First-principles data

## Ca₂Cu₁₇ [R3̄m]
r2SCAN meta-GGA results
modulus of elasticity in shear: 50 GPa
elastic modulus: 130 GPa

## LiCa2Al3 [R-3m]
r2SCAN meta-GGA results
modulus of elasticity in shear: 36 GPa
elastic modulus: 86 GPa

## Na₄Cu₃FeO₈ [P1̄]
r2SCAN+U results
modulus of elasticity in shear: 53 GPa
elastic modulus: 133 GPa

## ι-Ce₇O₁₂
r2SCAN+rVV10 results
modulus of elasticity in shear: 61 GPa
elastic modulus: 160 GPa